Simulation summary

Tl$_{2}$Sn$_{3}$Cl$_{8}$ (thallium tin chloride) (C2/m, No. 12) | r2SCAN+rVV10 | nearest neighbours (Sn–Cl): 2.65 Å | nearest neighbours (Tl–Cl): 3.12 Å
BiGaO$_{3}$ (bismuth gallium oxide) (Pmc2$_{1}$, No. 26) | r2SCAN meta-GGA | electron density of states mass: 0.70 m_e | effective density of conduction states at 300 K: 1.5e+19 per cm³ | distance to the next conduction band: 0.00 eV | hole mass: 1.4 m_e | hole density of states mass: 1.4 m_e | effective density of valence states at 300 K: 4.1e+19 per cm³
Gd$_{2}$CaS$_{2}$F$_{4}$ (I4/mmm, No. 139) | r2SCAN meta-GGA | largest spin moment within a sphere: 6.93 μB
NpCs$_{2}$O$_{2}$F$_{4}$ (C2/m, No. 12) | r2SCAN meta-GGA | electron density of states mass: 18 m_e | effective density of conduction states at 300 K: 1.9e+21 per cm³ | distance to the next conduction band of its spin: 0.08 eV | distance to the conduction bottom of the other spin: 0.20 eV | hole density of states mass: 26 m_e | effective density of valence states at 300 K: 3.4e+21 per cm³
CaAg$_{2}$SnSe$_{4}$ (calcium silver tin selenide) (I222, No. 23) | r2SCAN + spin-orbit coupling | r2SCAN gap with the coupling: 0.34 eV
Ba$_{2}$LaIrO$_{6}$ (barium lanthanum iridium oxide) (Fm$\bar{3}$m, No. 225) | r2SCAN meta-GGA | volume: 15.8 Å³/atom
AgMnPaS$_{4}$ (silver manganese protactinium sulfide) (Imma, No. 74) | r2SCAN meta-GGA | electron density of states mass: 3.2 m_e | effective density of conduction states at 300 K: 1.4e+20 per cm³ | distance to the next conduction band of its spin: 0.00 eV | hole mass: 1.1 m_e | hole density of states mass: 2.2 m_e | effective density of valence states at 300 K: 8.5e+19 per cm³
Cu$_{2}$As$_{2}$Se$_{5}$ (C2/m, No. 12) | r2SCAN+rVV10 | bulk modulus: 32 GPa
CaPd$_{2}$Al intermetallic (R$\bar{3}$m, No. 166) | r2SCAN meta-GGA | colour CIELAB (L*): 77 | colour CIELAB (a*): 9 | colour CIELAB (b*): 2 | colour CIELAB (C*): 9
PmCoH6 (R-3m) | r2SCAN meta-GGA | hole mass (in the ab plane): 6.9 m_e | hole mass (along c): 7.5 m_e
TiTaB (titanium tantalum boride) (Cmcm, No. 63) | r2SCAN meta-GGA | volume: 13.1 Å³/atom
CsBa$_{2}$Co$_{2}$F$_{11}$ (cesium barium cobalt fluoride) (I$\bar{4}$m2, No. 119) | r2SCAN+U | field gradient Vzz (Cs): -6.10 ×10²¹ V/m² | field gradient's asymmetry (Cs): 0.00 | quadrupole coupling size (Cs): 0.506 MHz | highest NQR line (Cs): 0.108 MHz | field gradient Vzz (Co): 22.8 ×10²¹ V/m² | field gradient's asymmetry (Co): 0.20
Sr$_{2}$Au$_{3}$P (strontium gold phosphide) (Fmmm, No. 69) | r2SCAN meta-GGA | elastic constant (C44): 21.1 GPa | elastic constant (C55): 24.1 GPa | elastic constant (C66): 23.9 GPa
Ca2CeHfN4 (P2/m) | r2SCAN meta-GGA | hole mass (at 2° from a): 0.41 m_e | hole mass (along b): 0.75 m_e | hole mass (at 2° from the normal to the ab plane): 1.6 m_e
CaCuSiO$_{4}$·H$_{2}$O (P2$_{1}$/c, No. 14) | HSE06 hybrid DFT | calculated least direct gap: 4.20 eV
MgCoF$_{4}$ (magnesium cobalt fluoride) (I$\bar{4}$2m, No. 121) | r2SCAN+U | log moment slope with log volume: 0.00 | hydrostatic bulk modulus: 79.2 GPa